third intermediate in the aqueous cleavage of the Hf-O bond of Hf(OH)3-OHf(OH)3 (a cluster model of HfO2) by HO2⁻ (keeping its O-O bond), 3 further explicit waters, etchant at 1 mol/L, a path on which the metal first binds the new group; at this point: with the bond whole and a new group other than water on the metal | B3LYP-D4/C-PCM | Hf-O distance (bond to the leaving group) 2.180 Å
OH⁻ cleavage TS of the Hf-O bond of the HfO2 cluster model Hf(OH)F2-OHf(OH)3 in aqueous solution, 3 further explicit waters, etchant at 1 mol/L, hydrolysis; at this point: Hf-O breaks | B3LYP-D4/C-PCM | Hf-O distance (bond to the leaving group) 3.322 Å | magnitude of the imaginary frequency 70 cm-1